First-principles data

formula, symmetry, system, functional, remark, A_iso(¹¹⁵In) [MHz], ¹¹⁵In dipolar hyperfine coupling T (A∥ = A_iso + 2T) [MHz]
bixbyite In2O3, Ia-3, "Ir replacing In (IrIn), charge +3, spin 3/2, on the In site with 6 O at a mean 2.18 Å, about S6 symmetry, nucleus: In with 6 O at 2.11 to 2.27 Å, 3.88 Å from the atom with the most spin, mean of 6 alike", PBEsol on HSE06 geometries, the isotropic part lacks core polarization, -1.98, 0.66